Computed values

According to r2SCAN, Cu_Ni at the CSL interface between NiAl(110) and bcc Ta(110) (1 solute per 0.70 nm², 2:3 surface unit cell match, twist angle 0°, Ta strain 0.1% and 0.1%) (remark: this method missed its lab check; an idealized interface, with no sites tried inside the Ta; the conductor would break within itself first) has a free-surface minus interface segregation energy per solute atom (Rice-Wang, negative = embrittling), with the solute on the NiAl fracture surface of -0.29 eV and a W_sep(segregated) − W_sep(clean) per unit area, solute on the NiAl fracture surface of -0.07 J/m².
According to RPBE, near-interface Si dangling bond (back bonds: 2 Si, 1 O) in Al2O3 on Si(001) (0.6 Å into the Si from interface 2, the lower (001) face of Si against Al2O3, total charge 0, reaction: Si• + HF → Si-F + H) (remark: one path at one site in one model; the released atom ends up bonded, not free; an end point may not be fully relaxed; the path dips below its start; not checked against measurements) has an energy of the reaction-path starting point relative to the neutral dangling bond and HF at infinite separation of 0.26 eV.
At the r2SCAN level, a Zn atom (bonded to 4 O; 3.46 Å from the defect) at an O vacancy (charge 0; the missing O was bonded to 3 Ga; nearest metals Ga at 1.5 Å, Ga at 1.6 Å, Ga at 2.6 Å, Ga at 3.5 Å and Zn at 3.5 Å) in a-InGaZnO (In:Ga:Zn = 1:4:1) (remark: such values missed their lab check; a learned potential made the glass) shows a ⁶⁷Zn NMR quadrupolar coupling parameter C_Q of 38.0 MHz and a η (EFG) of 0.38.
At the r2SCAN with HSE06 band edges level, Ag_i in zeta-Nb2O5 (remark: a lower state may be missing; a charge may not be stable) shows a ZPL energy for electron capture by the +2 charge state of 2.58 eV, a reorganisation energy λ for electron capture by a centre of charge +2 of 1.05 eV, an average phonon energy for electron capture in charge state +2 of 53 meV, a classical barrier height Eb for radiationless electron capture at defect charge +2 of 0.55 eV and a full width at half maximum of the emission band at 300 K for electron capture at charge +2 of 0.63 eV.
According to r2SCAN with half a core hole, an O atom (neighbours Ga at 1.86 Å (which has 4 O), Zn at 1.98 Å (4 O), Zn at 2.00 Å (5 O)) in amorphous Ga-Zn-O with Ga:Zn = 2:1 (defect-free quenched configuration #3, spectral broadening 1 eV, measured ZnO peak used as the energy calibration standard) (remark: not checked against measurements; a learned potential made the glass) has an O K-edge σ_abs at peak 1 of 3 of 0.99 Mb, a σ_peak (O K-edge, 2nd of 3 peaks) of 0.93 Mb and an oxygen K-edge X-ray absorption cross section at peak 3 of 3 of 0.61 Mb.
At the ωB97M-V/SMD//B3LYP-D4 level, the aqueous cleavage of the Si-N bond of Si(OH)3-NHSiH3 (a cluster model of silicon nitride) by HF (4 further explicit waters, etchant at 1 mol/L, associative path) (remark: this method missed its lab check) shows a relative Gibbs energy of the pre-reactive complex (25 °C, separated reactants as zero) of 21.3 kJ/mol, an activation free energy from the separated reactants to the first transition state (Si–F bond formation) at 25 °C of 50.5 kJ/mol, a Gibbs free energy of the intermediate (adduct) relative to the separated reactants at 25 °C of -10.0 kJ/mol, a ΔG of TS2 vs. separated reactants (Si–N cleavage, 25 °C) of 0.6 kJ/mol and a G_rel of the product complex (25 °C, reference: infinitely separated reactants) of -32.1 kJ/mol.
According to PBEsol ΔSCF on r2SCAN+rVV10 geometries, a surface O atom (bonded to H and Zn, and to Hf of the adsorbate; donating an H bond to O; 0.1 Å below the adsorbate-free surface's top heavy atom) beside the adsorbed product of the step O-H* + Hf(NEtMe)4 → O-Hf(NEtMe)3* + HNEtMe on hydroxylated wurtzite ZnO(10-10) slab with surface densities of 3.0 terminal OH, 3.0 bridging OH and 3.0 H2O per nm² (adsorbed at an areal density of 0.75/nm²) (remark: its lab check passed, but had no case like this; the product may have lower forms) has an O 1s core-level binding energy (CLBE, from the surface's pre-adsorption vacuum level, aligned to one measured peak) of 535.46 eV and a ΔBE(O 1s) vs. the substrate peak of 0.41 eV.
At the r2SCAN+rVV10//rev-vdW-DF2 level, the surface reaction Al(N(CH3)2)2(ads) + NiCl2(ads) → Al(N(CH3)2)2Cl(ads) + NiCl(ads) on Al-terminated Ni2Al3(10-11) (remark: this method puts whole depositions too far uphill) shows a reaction energy for separately adsorbed reactants and products of -0.49 eV.